alpha-bismuth tantalate / Boltzmann equation in r2SCAN / off-diagonal share of the lattice thermal conductivity at 300 K from r2SCAN Boltzmann transport 16.64 % / ratio of κL in the most conductive direction to that in the least conductive at 300 K (Boltzmann transport, r²SCAN) 1.35 / smallest eigenvalue of the κL tensor at 300 K (r2SCAN-BTE) 3.15 W m⁻¹ K⁻¹ / average relative linewidth ⟨Γ/ω⟩ at 300 K from the r2SCAN phonon Boltzmann equation 2.79 % / BTE-calculated mean phonon thermal conductivity κph at 300 K using the r²SCAN functional 3.52 W m⁻¹ K⁻¹
GdPdSi3 (I4mm, tetragonal) / r2SCAN+rVV10 / mean atomic volume 17.2 Å³ per atom
Ga8BiAs7 (F-43m, cubic) / r2SCAN / crystal density 5.63 g/cm³ / signed distance to the hull of all other phases (positive above) 37 meV per atom / E_coh per atom 3.18 eV per atom
Hf3GeO8 (I-42m), (001) surface / r2SCAN+rVV10 / surface energy γ 1.64 J/m^2
MgCd2O3 (Cmc21, orthorhombic) / HSEsol / computed Eg^dir 2.20 eV / crystal density 5.79 g/cm³ / signed distance to the hull of all other phases (positive above) 73 meV per atom
Sr2MnHfO6 (I4/m, tetragonal) / Boltzmann equation in r2SCAN+U / coherence fraction κC/κL at 300 K (r2SCAN+U, BTE) 12.11 % / mean fractional linewidth ⟨Γ/ω⟩ at T = 300 K from the r2SCAN+U phonon Boltzmann equation 2.72 %
CaAl2P2 (P63/mmc) / r2SCAN / magnetization M 0.00 μ_B/atom
Ag2CrF8 (P-1, triclinic) / HSE06 / computed bandgap 2.76 eV
MgTa2O6 (Pbcn), (310) surface / r2SCAN / surface energy γ 1.26 J/m^2
Ag2CuFeO4 (P2/m) / r2SCAN+U / formation energy per atom -0.87 eV per atom
ordered SrZr0.75Ti0.25O3 (P4/mmm, tetragonal) / HSE06 / computed bandgap 3.42 eV
Sc2Zr3N4 (C2/m) / r2SCAN / r2SCAN resistivity of a square wire of width 8 nm at 300 K 44.2 μΩ-cm